r2SCAN run on chromium niobium oxide CrNbO4 (Cmmm, no. 65), ferromagnetic (001) planes stacked antiferromagnetically (remark: doubtful: it includes the strain energy of another functional's geometry) finished: energy relative to the ferromagnetic start = -7.18 meV per Cr atom
PBEsol run on spinel CdCr2S4 (Fd-3m, no. 227), ISPIN = 1 finished: energy relative to the ferromagnetic start = 1160 meV per Cr atom